Simulation summary

* Sn3S3Se2Te [Cm], 2D slab, 1 layer: HSE06+D3 (remark: doubtful) ionization energy 6.03 eV
* BeZnTe2 [Cm], (010) surface, 6.2 Å film: PBEsol+D3(BJ) ionization energy 5.39 eV
* SrLaAgSTe2 [Cmcm], (010) surface, 21.6 Å film: BEEF-vdW ionization energy 4.18 eV
* KRhSe2 [R3m], (11-20) surface, 9.6 Å film: r²SCAN ionization energy 3.65 eV
* InAl3As3Sb [P3m1], (11-20) surface, 8.3 Å film: PBEsol ionization energy 5.16 eV
* TaO2I [Cmcm], 2D slab, 2 layers: rev-vdW-DF2 ionization energy 5.69 eV
* RbSrCl3 [Pnma], (100) surface, 7.9 Å film: r²SCAN ionization energy 7.11 eV
* Pt5NiGe4 [Amm2], (010) surface, 3.5 Å film: r²SCAN ionization energy 5.03 eV
* CdSiN2 [I-42d], (110) surface, 6.7 Å film: PBEsol ionization energy 5.56 eV
* TiSiC2 [P3m1], (11-20) surface, 4.9 Å film: PBEsol ionization energy 4.31 eV
* PbBi2Po4 [R-3m], 2D slab, 1 layer: r2SCAN+rVV10 ionization energy 5.05 eV
* As2SSe2 [R-3m], 2D slab, 2 layers: HSE06+D3 ionization energy 5.51 eV
* MoSSe [R3m], 2D slab, 1 layer: optB88-vdW (remark: doubtful) ionization energy 6.20 eV
* AgIBr2 [C2/m], (100) surface, 11.0 Å film: r2SCAN+D4 ionization energy 5.85 eV
* AgInTiS3, (010) film, about 8 Å thick (on the ordered crystal's own axes), with Li for the outermost In: HISS (remark: doubtful: this k-mesh is coarse for a metal) ionization energy 5.11 eV
* NaO4I [C2/c], (001) surface, 11.7 Å film: HSE06 ionization energy 9.59 eV
* BaCeN2 [P63/mmc], (11-20) surface, 7.3 Å film: r²SCAN ionization energy 1.93 eV
* HfSeTe [Cm], 2D slab, 2 layers: HSE06+D3(BJ) (remark: doubtful: this k-mesh is coarse for a metal) ionization energy 5.07 eV
* MgZn3SeTe3 [Cm], (010) surface, 8.5 Å film: HISS ionization energy 6.32 eV
* BaHAt [P4/nmm], (100) surface, 7.1 Å film: mBEEF ionization energy 5.02 eV
* Hg3Zn2Te5 [Imm2], (100) surface, 8.9 Å film: r²SCAN ionization energy 5.25 eV
* InSbS3 [C2/m], 2D slab, 1 layer: HSE06+D3 ionization energy 6.23 eV
* RaMg2S3 [Immm], (010) surface, 7.8 Å film: HLE16 ionization energy 5.46 eV
* AlBN2 [Pc], (010) surface, 5.6 Å film: r²SCAN ionization energy 5.14 eV
* CsIO3 [Pmn21], (110) surface, 15.0 Å film: LDA ionization energy 5.90 eV
* Ga5As4Sb [I-4], (100) surface, 18.2 Å film: r²SCAN ionization energy 4.80 eV
* Ba2VO4 [I4/mmm], (001) surface, 6.6 Å film: MS0 ionization energy 1.44 eV
* ordered Sn0.5Ge0.5 [P63/mmc], (10-10) surface, 11.2 Å film, hydrogen-capped: r²SCAN ionization energy 4.54 eV
* Ba2AuO2I [R-3m], (11-20) surface, 8.7 Å film: revTPSS ionization energy 3.75 eV
* SnPt2O6 [C2/m], sheet, 2 layers: r2SCAN+D3(BJ) ionization energy 7.36 eV
* Ba2TlPCl2 [P-6m2], (11-20) surface, 4.4 Å film: PBE0@PBE ionization energy 3.72 eV
* Sr2CoPtO6 [I4/m], (100) surface, 5.2 Å film: HSE06 ionization energy 6.22 eV